DFT results

compound & case & functional & computed band gap [eV] \\
\hline
LiPbYb & (11-20)-oriented slab, about 10 Å thick, with Na for the outermost Li & HISS & 0.00 \\